Calculated properties

gas-phase dissociation iPrOH → CH3CHOH + CH3, parent molecule: isopropanol / PBE0-D3(BJ)//ωB97X-D3(BJ) (remark: not checked against measurements) / bond dissociation energy D_0: 3.51 eV
gas-phase protolysis Rh(CH2CHCHCH2)Cp + N2H4 → Rh(CH2CHCHCH2)(NH2NH) + CpH / CCSD(T)//ωB97X-D3(BJ) (remark: the same calculation in ωB97M-V missed its lab check on transition metals' reaction enthalpies) / molar reaction enthalpy ΔrH at T = 298 K: 146.4 kJ mol⁻¹
amorphous SiO2 with 4.1 Si-CH3 per nm², C atom (in CO2; bonded to 2 O, and to C of the surface) of reacted CO2 (turned into C2H3O2 (with CH3 from the slab, on Si)), coverage 0.69 per nm² / r²SCAN ΔSCF on r²SCAN+rVV10 geometries (remark: its lab check passed, but had no case like this; one small patch, and a learned potential made the glass; other products may be lower) / BE(C 1s) relative to E_vac of the surface prior to adsorption (single-line experimental calibration): 294.01 eV
Ge (Fd-3m) with P on 3.12% of the Ge sites (1.4×10²¹ cm⁻³), periodic array of neutral dopants, at the undoped r2SCAN lattice, no spin-orbit coupling, conduction band edge taken at L / TASK on r²SCAN geometries (remark: the same calculation in HSE06 missed its lab check; the band edge that is followed isn't the host's outermost in this method) / calculated change in the gap between the host-like VBM and CBM on doping: -0.047 eV